Calculated properties

At the one-shot HSE06 on r2SCAN+rVV10 orbitals and geometries level, a free-standing (001) film of 6 cation layers cut from antipolar orthorhombic (Pbca) ZrO2 (indexed on a 10.1 × 5.3 × 5.1 Å cell, with 2 × (O replaced by NH) on each face per 53 Å² cell) (remark: not checked against measurements; the bare film is only metastable; sensitive to the arrangement of H) shows an ionization potential change ΔI compared with the bare slab (bulk valence band top to vacuum level, both faces averaged) of -0.14 eV.
According to r2SCAN+rVV10, an isolated slab with 6 metal-atom layers built from bulk antipolar Pbca HfO2 in the (100) orientation (indexed on a 10.0 × 5.2 × 5.0 Å cell, with 2 HCl taken up on each face per 26 Å² cell) (remark: not checked against measurements; the bare film is only metastable; sensitive to the arrangement of H) has an ionization potential change ΔI compared with the bare slab (bulk valence band top to vacuum level, both faces averaged) of 0.90 eV.
At the r2SCAN+rVV10 level, a slab model of the orthorhombic Pca21 Hf0.5Zr0.5O2 (101) surface (free-standing, 8 cation layers) (polar axis c, Hf and Zr in alternate planes, with 1 × (O replaced by N on the positive face and H⁺ added on the negative face) per 37 Å² cell) (remark: not checked against measurements; the bare film is only metastable; sensitive to the arrangement of H) shows an ionization potential change ΔI compared with the bare slab (bulk valence band top to vacuum level, both faces averaged) of -0.25 eV.